La₃Ni₇Ge₄ (space group C2/m); r²SCAN; L* value 78; color coordinate a* 1; yellowness (b*) 5; chroma in the CIE L*a*b* colour space 6
Sr2Pt4Ge3Si (space group P-4m2); r²SCAN; L* value 82; color coordinate a* 2; yellowness (b*) 15; chroma in the CIE L*a*b* colour space 15
La2ZrTiIr2 (space group Ibam); r²SCAN; L* value 74; color coordinate a* 4; yellowness (b*) 0.00; chroma in the CIE L*a*b* colour space 4
CaPb₂As₂ (space group R-3m); r2SCAN+rVV10; L* value 72; color coordinate a* 0.00; yellowness (b*) -5; chroma in the CIE L*a*b* colour space 5
VCrMn2 (space group P4/mmm); r²SCAN; L* value 74; color coordinate a* 0.00; yellowness (b*) 5; chroma in the CIE L*a*b* colour space 5
Cu4Au3Ga4 (space group P1); r²SCAN; L* value 89; color coordinate a* 2; yellowness (b*) 12; chroma in the CIE L*a*b* colour space 12
Pd2Cu2Ag2Au (space group C2/m); r²SCAN; L* value 82; color coordinate a* 1; yellowness (b*) 6; chroma in the CIE L*a*b* colour space 6
NbZn₇ (space group Fm-3m); r²SCAN; L* value 73; color coordinate a* 1; yellowness (b*) -7; chroma in the CIE L*a*b* colour space 7
Mn₃FeN₄ (space group I-42m); r²SCAN; L* value 75; color coordinate a* -6; yellowness (b*) -2; chroma in the CIE L*a*b* colour space 7
LiMgTl (space group P6₃/mmc); r²SCAN; L* value 87; color coordinate a* 5; yellowness (b*) -1; chroma in the CIE L*a*b* colour space 5
GeNbTe (space group P4/nmm); r2SCAN+rVV10; L* value 72; color coordinate a* -2; yellowness (b*) -1; chroma in the CIE L*a*b* colour space 2
Cu₂Au₂Zn₇ (space group C2/m); r²SCAN; L* value 85; color coordinate a* 2; yellowness (b*) -2; chroma in the CIE L*a*b* colour space 3
MgAu3Al2 (space group P4/mmm); r²SCAN; L* value 93; color coordinate a* -1; yellowness (b*) 1; chroma in the CIE L*a*b* colour space 1
Y3PtGa3Si2 (space group P-62m); r²SCAN; L* value 77; color coordinate a* 3; yellowness (b*) -4; chroma in the CIE L*a*b* colour space 5
Zr₂Cu₂Zn₁₅ (space group R-3m); r²SCAN; L* value 76; color coordinate a* 3; yellowness (b*) 1; chroma in the CIE L*a*b* colour space 3
Pa2H5 (space group Ibam); r²SCAN; L* value 74; color coordinate a* 6; yellowness (b*) 15; chroma in the CIE L*a*b* colour space 17
Zr₆NiSn₂H₁₀ (space group P-62c); r²SCAN; L* value 76; color coordinate a* 1; yellowness (b*) 1; chroma in the CIE L*a*b* colour space 1
HfNi₄Zn₈ (space group I4/mmm); r²SCAN; L* value 80; color coordinate a* 0.00; yellowness (b*) 3; chroma in the CIE L*a*b* colour space 3
BaMgIn2Sn (space group Imm2); r²SCAN; L* value 81; color coordinate a* -3; yellowness (b*) 1; chroma in the CIE L*a*b* colour space 3
Ag2Te (space group P4212); r2SCAN+rVV10; L* value 71; color coordinate a* -1; yellowness (b*) -8; chroma in the CIE L*a*b* colour space 8
HfTiMoAu (space group P4mm); r²SCAN; L* value 79; color coordinate a* -2; yellowness (b*) 1; chroma in the CIE L*a*b* colour space 3
PdPt₁₅Zn₄ (space group P4/mmm); r²SCAN; L* value 85; color coordinate a* 0.00; yellowness (b*) 4; chroma in the CIE L*a*b* colour space 4
Y₆C₂OSe₃ (space group C2/m); r²SCAN; L* value 59; color coordinate a* -6; yellowness (b*) 2; chroma in the CIE L*a*b* colour space 6
TiTeSe (space group P21/m); r2SCAN+rVV10; L* value 63; color coordinate a* 6; yellowness (b*) -2; chroma in the CIE L*a*b* colour space 6